Computed values

Within CCSD(T)//ωB97X-D3(BJ), the gas-phase dissociative ionization e⁻ + BMe2Et → BMe2 + C2H5⁺ + 2 e⁻ (remark: not checked against measurements) is found to have a thermodynamic threshold (T = 0 K) of 12.35 eV.
Within r2SCAN-D4//ωB97X-D3(BJ), the gas-phase dissociative ionization e⁻ + InCl2(OEt) → InCl2 + OEt⁺ (rearranged) + 2 e⁻ (remark: not checked against measurements) is found to have a thermodynamic threshold (T = 0 K) of 9.10 eV.
Within PBE0-D3(BJ)//ωB97X-D3(BJ), the process BHI2(g) + e⁻ → BHI(g) + I⁺(g) + 2e⁻ (remark: not checked against measurements) is found to have a thermodynamic threshold (T = 0 K) of 13.90 eV.
the gas-phase ion-pair formation e⁻ + SiI(OMe)3 → Si(OMe)3⁺ + I⁻ + e⁻ was studied in PBE0-D3(BJ)//ωB97X-D3(BJ) (remark: not checked against measurements), where its thermodynamic threshold (T = 0 K) equals 6.77 eV.
Within B2GP-PLYP-D3(BJ)//ωB97X-D3(BJ), the gas-phase electron–C2H5 collision process yielding the C2H4⁺ fragment ion, a neutral H atom and 2 free electrons (parent molecule: ethyl radical) (remark: not checked against measurements) is found to have a thermodynamic threshold (T = 0 K) of 11.80 eV.
Within PBE0-D3(BJ)//ωB97X-D3(BJ), the gas-phase DEA reaction e⁻ + RhO → Rh⁻ + O (remark: not checked against measurements; an atom's spin-orbit lowering may be too small) is found to have a thermodynamic threshold (T = 0 K) of 3.05 eV.
Within B2GP-PLYP-D3(BJ)//ωB97X-D3(BJ), the gas-phase dissociative electron attachment e⁻ + SbH2(SMe) → SbH2 + SMe⁻ (remark: not checked against measurements) is found to have a thermodynamic threshold (T = 0 K) of 0.62 eV.
Within ωB97M-V//ωB97X-D3(BJ), the gas-phase dissociative ionization e⁻ + W(CO)5(NCMe) → W(CO)5 + MeCN⁺ + 2 e⁻ (NCMe: acetonitrile) (remark: not checked against measurements) is found to have a thermodynamic threshold (T = 0 K) of 13.32 eV.
the gas-phase dissociative electron attachment e⁻ + ZnMe(iPr) → ZnMe + iPr⁻ was studied in r2SCAN-D4//ωB97X-D3(BJ) (remark: not checked against measurements), where its thermodynamic threshold (T = 0 K) equals 2.83 eV.
Within B2GP-PLYP-D3(BJ)//ωB97X-D3(BJ), the gas-phase dissociative ionization e⁻ + BiCl → Bi⁺ + Cl + 2 e⁻ (remark: not checked against measurements; an atom's spin-orbit lowering may be too small) is found to have a thermodynamic threshold (T = 0 K) of 10.29 eV.
the gas-phase dissociative ionization e⁻ + EtSH → CH3CHSH + H⁺ + 2 e⁻ (parent molecule: ethanethiol) was studied in r2SCAN-D4//ωB97X-D3(BJ) (remark: not checked against measurements), where its thermodynamic threshold (T = 0 K) equals 17.32 eV.
Within CCSD(T)//ωB97X-D3(BJ), the gas-phase dissociative electron attachment e⁻ + AlMe2(SMe) → AlMe(SMe)⁻ + CH3 (remark: not checked against measurements) is found to have a thermodynamic threshold (T = 0 K) of 2.03 eV.
Within B2GP-PLYP-D3(BJ)//ωB97X-D3(BJ), the gas-phase dissociative ionization e⁻ + CCl3Br → CCl2Br + Cl⁺ + 2 e⁻ (remark: this method's mean absolute error is over its lab check's limit) is found to have a thermodynamic threshold (T = 0 K) of 15.70 eV.
Within ωB97M-V//ωB97X-D3(BJ), the gas-phase dissociative electron attachment e⁻ + Co(CO)(NO)(NCMe) → Co(CO)(NO)⁻ + MeCN (NCMe: acetonitrile) (remark: not checked against measurements; spin-contaminated) is found to have a thermodynamic threshold (T = 0 K) of -0.44 eV.
Within ωB97M-V//ωB97X-D3(BJ), the gas-phase dissociative electron attachment e⁻ + InMe2(acac) → InMe2⁻ + acac (acac: acetylacetonato) (remark: not checked against measurements) is found to have a thermodynamic threshold (T = 0 K) of 2.89 eV.
Within ωB97M-V//ωB97X-D3(BJ), dissociative electron attachment to gas-phase C2F3 forming CF⁻ and CF2 (parent molecule: trifluorovinyl radical) (remark: not checked against measurements) is found to have a thermodynamic threshold (T = 0 K) of 2.22 eV.
the gas-phase dissociative ionization e⁻ + Y(NH2)3 → Y(NH2)2⁺ + NH2 + 2 e⁻ was studied in B2GP-PLYP-D3(BJ)//ωB97X-D3(BJ) (remark: not checked against measurements), where its thermodynamic threshold (T = 0 K) equals 9.64 eV.
Within CCSD(T)//ωB97X-D3(BJ), dissociative electron capture by Ni(CO) in the gas phase to form Ni⁻ and CO (remark: not checked against measurements; some of this molecule's thresholds have a large triples correction) is found to have a thermodynamic threshold (T = 0 K) of 0.83 eV.
Within r2SCAN-D4//ωB97X-D3(BJ), the NiPr2⁺ (rearranged) + H + 2e⁻ channel in the electron ionization of gas-phase HNiPr2 (parent molecule: diisopropylamine) is found to have a thermodynamic threshold (T = 0 K) of 8.99 eV.
Within CCSD(T)//ωB97X-D3(BJ), the gas-phase dissociative ionization e⁻ + CoH2F → CoHF⁺ + H + 2 e⁻ (remark: not checked against measurements; some of this molecule's thresholds have a large triples correction; a ground state's spin is unsure; a species has a lower, rearranged form) is found to have a thermodynamic threshold (T = 0 K) of 11.34 eV.
Within B2GP-PLYP-D3(BJ)//ωB97X-D3(BJ), the gas-phase dissociative ionization e⁻ + Mo(EtCp)(NO) → Mo(EtCp)⁺ (rearranged) + NO + 2 e⁻ (remark: not checked against measurements; a ground state's spin is unsure; spin-contaminated) is found to have a thermodynamic threshold (T = 0 K) of 8.74 eV.
Within ωB97M-V//ωB97X-D3(BJ), the gas-phase dissociative ionization e⁻ + WHCl4 → WCl4 + H⁺ + 2 e⁻ (remark: not checked against measurements) is found to have a thermodynamic threshold (T = 0 K) of 15.28 eV.
the process HfCl2(NH3)(g) + e⁻ → HfCl(NH3)(g) + Cl⁺(g) + 2e⁻ was studied in B2GP-PLYP-D3(BJ)//ωB97X-D3(BJ) (remark: not checked against measurements), where its thermodynamic threshold (T = 0 K) equals 17.78 eV.
electron-impact ion-pair formation from gas-phase CF3OH yielding CF3⁺ and OH⁻ (parent molecule: trifluoromethanol) was studied in CCSD(T)//ωB97X-D3(BJ) (remark: not checked against measurements), where its thermodynamic threshold (T = 0 K) equals 12.13 eV.
Within r2SCAN-D4//ωB97X-D3(BJ), the gas-phase dissociative electron attachment e⁻ + Co(NO) → Co⁻ + NO (remark: not checked against measurements; the double hybrid and the other functionals disagree; a ground state's spin is unsure; lacks the spin-orbit correction) is found to have a thermodynamic threshold (T = 0 K) of 0.89 eV.
the gas-phase dissociative ionization e⁻ + MoO2Cl2(SMe2) → MoO2Cl(SMe2) + Cl⁺ + 2 e⁻ was studied in r2SCAN-D4//ωB97X-D3(BJ) (remark: not checked against measurements), where its thermodynamic threshold (T = 0 K) equals 16.59 eV.
Within PBE0-D3(BJ)//ωB97X-D3(BJ), the gas-phase ion-pair formation e⁻ + CoOBr → CoBr⁺ + O⁻ + e⁻ (remark: not checked against measurements) is found to have a thermodynamic threshold (T = 0 K) of 11.17 eV.
Within PBE0-D3(BJ)//ωB97X-D3(BJ), the gas-phase dissociative electron attachment e⁻ + SnH3(SiMe3) → SnH3 + SiMe3⁻ (remark: not checked against measurements) is found to have a thermodynamic threshold (T = 0 K) of 2.16 eV.
Within PBE0-D3(BJ)//ωB97X-D3(BJ), non-resonant production of the fragment ion pair Pt⁺ + OH⁻ by electron impact on gaseous Pt(OH) (remark: not checked against measurements) is found to have a thermodynamic threshold (T = 0 K) of 10.37 eV.
the EI fragmentation SiCl(OH)2 + e⁻ → [OH]⁺ + SiCl(OH) + 2e⁻ (gas phase) was studied in B2GP-PLYP-D3(BJ)//ωB97X-D3(BJ) (remark: not checked against measurements), where its thermodynamic threshold (T = 0 K) equals 16.38 eV.
the gas-phase ion-pair formation e⁻ + AlEtCl2 → AlEtCl⁺ + Cl⁻ + e⁻ was studied in CCSD(T)//ωB97X-D3(BJ) (remark: not checked against measurements), where its thermodynamic threshold (T = 0 K) equals 8.44 eV.
the gas-phase dissociative electron attachment e⁻ + SbH2(NH2) → SbH2⁻ + NH2 was studied in CCSD(T)//ωB97X-D3(BJ) (remark: not checked against measurements), where its thermodynamic threshold (T = 0 K) equals 1.22 eV.